{"formula": "CsRbPb2Br6", "sg": "I-42m", "xc": "DD-r²SCANH with spin-orbit coupling", "excess of the least direct gap over the band gap by DD-r2SCANH [eV]": 0.00}
{"formula": "AcBr2Cl", "sg": "Cmcm", "xc": "DD-r²SCANH with spin-orbit coupling", "excess of the least direct gap over the band gap by DD-r2SCANH [eV]": 0.21}
{"formula": "AgC2O2", "sg": "C2/m", "xc": "DD-r²SCANH with spin-orbit coupling", "excess of the least direct gap over the band gap by DD-r2SCANH [eV]": 0.52}
{"formula": "BeTiO3", "sg": "R3c", "xc": "DD-r²SCANH", "excess of the least direct gap over the band gap by DD-r2SCANH [eV]": 0.08}
{"formula": "Ba2GaTaO6", "sg": "Fm-3m", "xc": "DD-r²SCANH with spin-orbit coupling", "excess of the least direct gap over the band gap by DD-r2SCANH [eV]": 0.00}
{"formula": "chalcopyrite LiGaTe2", "sg": "I-42d", "xc": "DD-r²SCANH with spin-orbit coupling", "excess of the least direct gap over the band gap by DD-r2SCANH [eV]": 0.13}
{"formula": "wurtzite MgTe", "xc": "DD-r²SCANH with spin-orbit coupling", "excess of the least direct gap over the band gap by DD-r2SCANH [eV]": 0.00}
{"formula": "RbCuS", "sg": "Cmcm", "xc": "DD-r²SCANH with spin-orbit coupling", "excess of the least direct gap over the band gap by DD-r2SCANH [eV]": 0.42}
{"formula": "LiGaGeS4", "sg": "I-4", "xc": "DD-r²SCANH with spin-orbit coupling", "excess of the least direct gap over the band gap by DD-r2SCANH [eV]": 0.20}
{"formula": "Li5BiO5", "sg": "P-1", "xc": "DD-r²SCANH with spin-orbit coupling", "excess of the least direct gap over the band gap by DD-r2SCANH [eV]": 0.25}
{"formula": "double perovskite Ba2MgMoO6", "xc": "DD-r²SCANH with spin-orbit coupling", "excess of the least direct gap over the band gap by DD-r2SCANH [eV]": 0.06}
{"formula": "clinopyroxene CaZnGe2O6", "sg": "C2/c", "xc": "DD-r²SCANH with spin-orbit coupling", "excess of the least direct gap over the band gap by DD-r2SCANH [eV]": 0.16}
{"formula": "CaBrCl", "sg": "Pmn21", "xc": "DD-r²SCANH with spin-orbit coupling", "excess of the least direct gap over the band gap by DD-r2SCANH [eV]": 0.00}
{"formula": "LiGe2N3", "sg": "Cmc21", "xc": "DD-r²SCANH with spin-orbit coupling", "excess of the least direct gap over the band gap by DD-r2SCANH [eV]": 0.00}
{"formula": "InSe", "sg": "Pnnm", "xc": "DD-r²SCANH with spin-orbit coupling", "excess of the least direct gap over the band gap by DD-r2SCANH [eV]": 0.65}
{"formula": "RbHSe", "sg": "P21/m", "xc": "DD-r²SCANH with spin-orbit coupling", "excess of the least direct gap over the band gap by DD-r2SCANH [eV]": 0.00}